{"formula": "ZnIn22SnO32", "sg": "P-42m, #111", "xc": "r2SCAN+rVV10", "bulk modulus [GPa]": 146}
{"formula": "Ba2TiTa2WO12", "sg": "P3, #143", "xc": "r2SCANh", "calculated band gap [eV]": 4.59}